DFT results

formula	symmetry	functional	remark	result
KScTi2O6	Amm2	SevenNet-0 (machine-learned potential)	-	cell volume per atom 12.2 Å³ per atom
ZrVRuSi2	I-4m2	SevenNet-0 (machine-learned potential)	without LO-TO splitting	highest optical phonon frequency at Γ 523 cm^-1